Calculated properties

formula & case & functional & remark & result \\
\hline
clean Ru(0001) & band of the bend of CH bonded to two C and two Ru (mixed with the skeletal bend at CH bonded to two C and two Ru; bend of CH bonded to two C and Ru; the lower in wavenumber of 2 such; one mode per cell) at the reacting site after the step RuCp2 → Ru(C5H5)* + C5H5*, 1.0 nm² per periodic cell & r2SCAN+rVV10 & such values missed their lab check in r2SCAN+rVV10; the product may have lower forms & harmonic wavenumber 786 cm⁻¹ \\
cubic Y$_{2}$O$_{3}$ & $\mathrm{Al_{Y}}$-$\mathrm{O_{i}}$ associate, charge -2, C1 symmetry, local vibrational mode: the highest of 5, shared by the defect's O and Al & RPBE at r2SCAN's lattice & its lab check passed, but had no case like this & harmonic wavenumber 755 cm⁻¹ \\
OH-terminated α-cristobalite SiO$_{2}$(101) with 4.9 single Si-OH groups per nm² & band of the bend of CH bonded to two C and O (2 modes per cell) at the reacting site after the step O-HfCl3* + iPrOH → O-HfCl2(OiPr)* + HCl (earlier: HfCl4 binds at O-H and loses Cl as HCl), 1.6 nm² per periodic cell & DFT (PBEsol) & such values missed their lab check in r2SCAN+rVV10; another conformer than in r2SCAN+rVV10; the product may have lower forms & intensity-weighted band centre (harmonic) 1297 cm⁻¹ \\
GaN & $\mathrm{B_{Ga}}$-$\mathrm{N_{i}}$ associate, charge +1, Cs symmetry, local vibrational mode: the 6th highest of 8, in a phonon gap & r2SCAN meta-GGA & its lab check passed, but had no case like this & harmonic wavenumber 458 cm⁻¹; harmonic wavenumber after ¹⁴N → ¹⁵N isotopic substitution at the defect N atom 457 cm⁻¹; harmonic vibrational frequency with the defect's ¹¹B replaced by ¹⁰B 461 cm⁻¹ \\
hydroxylated ($\bar{1}$11) face of monoclinic-phase HfO$_{2}$ with singly coordinated OH at 2.3 nm⁻² and bridging OH at 2.3 nm⁻² & band of the C-C stretch of CH3 bonded to C (2 modes per cell) at the reacting site after the step O-H* + AlEt3 → O-AlEt2* + C2H6, 1.3 nm² per periodic cell & r2SCAN+rVV10 & such values missed their lab check in r2SCAN+rVV10; the product may have lower forms & intensity-weighted band centre (harmonic) 1004 cm⁻¹; harmonic wavenumber ν̃ of the deuterated analogue (D instead of H) 871 cm⁻¹ \\
4H-SiC & $\mathrm{Mg_{Si}}$-$\mathrm{C_{i}}$ associate, 4H polytype, charge -1, Cs symmetry, local vibrational mode: the only one, mainly a stretch of C-C & HSE06 at r2SCAN's lattice & - & harmonic wavenumber 1876 cm⁻¹ \\
clean Ge(001)-2×1 & band of the wag of AsH2 bonded to Ge (one mode per cell) at the reacting site after the step AsH3(g) → AsH2* + H* (at the two atoms of one dimer (bare Ge and bare Ge)), 2.6 nm² cell & r2SCAN+rVV10 & the product may have lower forms & harmonic wavenumber 586 cm⁻¹; harmonic wavenumber ν̃ of the deuterated analogue (D instead of H) 422 cm⁻¹ \\
surface-hydroxylated α-Al$_{2}$O$_{3}$(1$\bar{1}$02) with both non-bridging (4.1 nm⁻²) and bridging (4.1 nm⁻²) OH & band of the O-H stretch of hydrogen-bonded OH bonded to three Al (the highest in wavenumber of 3 such; one mode per cell) at the reacting site after the step O-H* + SiMe3(NMe2) → O-SiMe3* + HNMe2, 1.2 nm² per periodic cell & rev-vdW-DF2 & such values missed their lab check in r2SCAN+rVV10; the product may have lower forms & harmonic wavenumber 2752 cm⁻¹ \\